Calculated properties

RPBE//r²SCAN+rVV10 run on α-cristobalite SiO2(101) with 4.9 single silanols per nm², reaction Si-O-H* + Sn(NMe2)4 → Si-O-Sn(NMe2)3* + HNMe2 (next cycle's ligand exchange; following O-H* + SiCl4 → O-SiCl3* + HCl and then O-SiCl3* + H2O → O-SiCl2(OH)* + HCl and then O-SiCl2(OH)* + H2O → O-SiCl(OH)2* + HCl and then O-SiCl(OH)2* + H2O → O-Si(OH)3* + HCl; the grafted Si is bonded to one O of the surface), 1.63 nm² cell (remark: not checked against measurements) finished: adsorption energy before reaction (negative if bound) = -0.14 eV, reaction energy (from the separated reactants to the separated products) = -0.52 eV, reaction energy (from the separated reactants to the separated products, at the best site found) = -0.74 eV, reaction energy (from the separated reactants to the adsorbed products, before desorption) = -0.19 eV, desorption energy of the gaseous product = -0.32 eV